{"compound": "Al1 As2 In5 N4", "space_group": "P3m1", "system": "Pb on the In site (site 1 of 5), 1-in-15 replacement", "method": "DFT (r2SCAN)", "substitution energy [eV]": 0.93}
{"compound": "AuAg4Ga intermetallic", "space_group": "Amm2", "system": "Ge on the Ga site, 1-in-6 replacement", "method": "DFT (r2SCAN)", "lattice constant a [Å]": 4.709, "lattice constant b [Å]": 2.918, "lattice constant c [Å]": 14.98, "mean distance from the doped site to its 12 nearest neighbours [Å]": 2.895, "change in volume per atom [%]": 0.319}
{"compound": "Ba1 H4 O4 P2", "space_group": "Ccce", "method": "r2SCAN0", "calculated widest gap near the Fermi level [eV]": 7.563, "calculated gap between filled and empty levels [eV]": 7.563}
{"compound": "NiPd2Cd4 intermetallic", "space_group": "I4/mmm", "method": "DFT (r2SCAN)", "density [g/cm³]": 10.05, "mean distance to the nearest neighbour [Å]": 2.763, "lattice constant a [Å]": 3.070, "lattice constant c [Å]": 25.29, "mean distance from Pd to its 12 nearest neighbours [Å]": 2.901, "mean distance from Ni to its 12 nearest neighbours [Å]": 2.819}
{"compound": "Ag1 B1 Cd2 Se4", "space_group": "I-4", "method": "PET-MAD-S 1.6 (machine-learned potential)", "volume [Å³ per atom]": 23.8}
{"compound": "GaSnBi intermetallic", "space_group": "I4mm", "system": "(100) surface, 12.0 Å slab", "method": "WC", "work function [eV]": 4.02}
{"compound": "Nb2W3MoC6", "space_group": "Pmm2", "method": "DFT-LDA", "density of states within about 0.4 eV of the Fermi level [states/eV per atom]": 0.454}
{"compound": "tetragonal SrTiO3", "system": "As on the Ti site, 1-in-8 replacement", "method": "DFT-LDA", "remark": "doubtful: it includes the strain energy of another functional's geometry", "substitution energy [eV]": 6.41}
{"compound": "TiCo intermetallic", "space_group": "Pm-3m", "system": "vanadium on the Co site, 1-in-16 replacement", "method": "PBEsol+DMFT", "largest lasting moment of a d shell in the paramagnet [μB]": 0.485, "largest instantaneous moment of a d shell [μB]": 1.847}
{"compound": "Cr2 O6 Te1", "space_group": "P4_2/mnm", "system": "(001) surface, 18.3 Å slab", "method": "r2SCAN+rVV10", "largest spin moment on one atom [μB]": 2.568}
{"compound": "NbSi", "space_group": "P213", "system": "(001) surface, 7.5 Å film", "method": "WC", "remark": "doubtful: it includes the strain energy of another functional's geometry", "surface energy [J/m²]": 2.09}
{"compound": "Sr2Ta2O7", "space_group": "Cmcm", "system": "Br substituting for O (site 4 of 5), 1 in 28", "method": "DFT (PBEsol)", "substitution energy [eV]": 3.95}
{"compound": "L10 NiFe", "space_group": "P4/mmm", "system": "Ir substituting for Fe, 1 in 16", "method": "DFT (PBEsol)", "substitution energy [eV]": 0.09}
{"compound": "Ba3MgAg2 intermetallic", "space_group": "P4/mmm", "system": "Au on the Ag site, 1-in-8 replacement", "method": "DFT (PBEsol)", "substitution energy [eV]": -0.92}
{"compound": "YRhZn intermetallic", "system": "(10-10) slab, thickness ≈ 12 Å, indices referred to the ordered cell, Pd substituted for the outermost Rh", "method": "HISS+SOC", "remark": "doubtful", "density of states within about 0.2 eV of the Fermi level [states/eV per atom]": 0.395}
{"compound": "Y4Sc3", "space_group": "I4/mmm", "system": "(101) surface, 10.2 Å film", "method": "hybrid DFT (HSE06)", "density of states within about 0.2 eV of the Fermi level [states/eV per atom]": 1.167}